Q: What does DFT-r2SCAN give for a neutral Ba vacancy (site 1 of 2) in Ba3CoTa2O9 (P-3m1) (30-atom cell)?
A: The near-Fermi-level density of states (DOS, window half-width ≈ 0.4 eV) is 0.016 states/eV per atom, the total spin magnetic moment of the cell is 8 μB and the maximum local spin moment is 2.910 μB.

Task: estimate the DFT-HSE06 result for Ga substituting for Sn (site 2 of 3) in MgLa2Sn8 (Cmmm) (1 in 24).
Answer: near-Fermi-level density of states (DOS, window half-width ≈ 0.4 eV) 0.442 states/eV per atom

Q: What does DFT-PBEsol give for a neutral Vac_Ba center in Ba2Rh (P-3m1, no. 164) (27 atoms per supercell)?
A: The near-Fermi-level density of states (DOS, window half-width ≈ 0.4 eV) is 0.823 states/eV per atom.

Q: What does DFT-HSE06 give for a P_Se center (site 1 of 3) in Sc4SSe5 (C2/m, no. 12) (1-in-15 replacement)?
A: The near-Fermi-level density of states (DOS, window half-width ≈ 0.4 eV) is 0.118 states/eV per atom.